Simulation summary

With r2SCAN+U, we obtain for monoclinic NiFeSi2O6 (No. 15) an electron density of states mass of 8.8 m_e, an effective density of conduction states at 300 K of 6.5e+20 per cm³, a distance to the next conduction band of its spin of 0.00 eV, a hole density of states mass of 20 m_e, an effective density of valence states at 300 K of 2.2e+21 per cm³ and a distance to the next valence band of its spin of 0.00 eV.

With r2SCAN+U, we obtain for monoclinic TiOF (No. 10) an electron density of states mass of 1.0 m_e, an effective density of conduction states at 300 K of 2.5e+19 per cm³, a distance to the next conduction band of its spin of 0.66 eV, a hole mass of 5.5 m_e, a hole density of states mass of 9.4 m_e and an effective density of valence states at 300 K of 7.2e+20 per cm³.

Calculations on monoclinic C9H9ClO3 (No. 4) with r2SCAN+rVV10 yield an electron density of states mass of 8.5 m_e, an effective density of conduction states at 300 K of 6.3e+20 per cm³, a distance to the next conduction band of 0.12 eV, a hole mass of 3.3 m_e, a hole density of states mass of 3.3 m_e and an effective density of valence states at 300 K of 1.5e+20 per cm³.

With r2SCAN meta-GGA, we obtain for rhombohedral Na3Sc3RuO8 (No. 166) an electron density of states mass of 13 m_e, an effective density of conduction states at 300 K of 1.1e+21 per cm³, a distance to the next conduction band of its spin of 0.00 eV, a hole mass of 5.3 m_e, a hole density of states mass of 5.8 m_e and an effective density of valence states at 300 K of 3.5e+20 per cm³.

With r2SCAN+rVV10, we obtain for monoclinic C14H10ClNO2 (No. 9) an electron density of states mass of 11 m_e, an effective density of conduction states at 300 K of 9.6e+20 per cm³, a distance to the next conduction band of 0.00 eV, a hole mass of 28 m_e, a hole density of states mass of 16 m_e and an effective density of valence states at 300 K of 1.6e+21 per cm³.

With r2SCAN meta-GGA, we obtain for triclinic CsPu2O8 (No. 1) an electron density of states mass of 15 m_e, an effective density of conduction states at 300 K of 1.5e+21 per cm³, a distance to the next conduction band of its spin of 0.71 eV, a distance to the conduction bottom of the other spin of 0.22 eV, a hole mass of 45 m_e and a hole density of states mass of 19 m_e.

Calculations on InBr2 (Pnna) with r2SCAN+rVV10 yield an electron density of states mass of 0.70 m_e, an effective density of conduction states at 300 K of 1.5e+19 per cm³, a distance to the next conduction band of 0.15 eV, a hole mass of 1.5 m_e, a hole density of states mass of 2.8 m_e and an effective density of valence states at 300 K of 1.2e+20 per cm³.

With r2SCAN+rVV10, we obtain for vacancy-ordered double perovskite Rb2PtBr6 (Fm-3m) an electron density of states mass of 0.98 m_e, an effective density of conduction states at 300 K of 2.4e+19 per cm³, a distance to the next conduction band of 1.08 eV, a hole mass of 1.4 m_e, a hole density of states mass of 5.7 m_e and an effective density of valence states at 300 K of 3.4e+20 per cm³.

Calculations on RbHgFe2Br8 (P-1) with r2SCAN+U+rVV10 yield an electron density of states mass of 12 m_e, an effective density of conduction states at 300 K of 1e+21 per cm³, a distance to the next conduction band of its spin of 0.01 eV, a hole mass of 33 m_e, a hole density of states mass of 12 m_e and an effective density of valence states at 300 K of 1.1e+21 per cm³.

With r2SCAN meta-GGA, we obtain for trigonal PbCdTeO6 (No. 163) an electron density of states mass of 0.23 m_e, an effective density of conduction states at 300 K of 2.8e+18 per cm³, a distance to the next conduction band of 1.61 eV, a hole mass of 4.6 m_e, a hole density of states mass of 9.8 m_e and an effective density of valence states at 300 K of 7.8e+20 per cm³.

Calculations on rhombohedral Rb5CuSb2 (No. 166) with r2SCAN+rVV10 yield an electron density of states mass of 0.22 m_e, an effective density of conduction states at 300 K of 2.5e+18 per cm³, a distance to the next conduction band of 1.23 eV, a hole mass of 1.9 m_e, a hole density of states mass of 5.1 m_e and an effective density of valence states at 300 K of 2.9e+20 per cm³.

With r2SCAN+rVV10, we obtain for KScCl4 (Pbcn) an electron density of states mass of 19 m_e, an effective density of conduction states at 300 K of 2e+21 per cm³, a distance to the next conduction band of 0.00 eV, a hole mass of 5.9 m_e, a hole density of states mass of 6.1 m_e and an effective density of valence states at 300 K of 3.8e+20 per cm³.

With r2SCAN meta-GGA, we obtain for NaLi4TaO5 (C2/m) an electron density of states mass of 3.1 m_e, an effective density of conduction states at 300 K of 1.4e+20 per cm³, a distance to the next conduction band of 0.02 eV, a hole mass of 2.0 m_e, a hole density of states mass of 6.3 m_e and an effective density of valence states at 300 K of 4e+20 per cm³.

Calculations on orthorhombic CuVO4 (No. 74) with r2SCAN+rVV10 yield an electron density of states mass of 10 m_e, an effective density of conduction states at 300 K of 8.5e+20 per cm³, a distance to the next conduction band of 0.39 eV, a hole mass of 1.9 m_e, a hole density of states mass of 3.1 m_e and an effective density of valence states at 300 K of 1.4e+20 per cm³.

With r2SCAN meta-GGA, we obtain for orthorhombic La3PuO8 (No. 63) an electron density of states mass of 12 m_e, an effective density of conduction states at 300 K of 1.1e+21 per cm³, a distance to the next conduction band of its spin of 0.00 eV, a hole mass of 4.1 m_e, a hole density of states mass of 5.5 m_e and an effective density of valence states at 300 K of 3.3e+20 per cm³.

With r2SCAN+rVV10, we obtain for monoclinic C5H5ClN2 (No. 14) an electron density of states mass of 4.3 m_e, an effective density of conduction states at 300 K of 2.2e+20 per cm³, a distance to the next conduction band of 0.00 eV, a hole mass of 3.3 m_e, a hole density of states mass of 3.8 m_e and an effective density of valence states at 300 K of 1.9e+20 per cm³.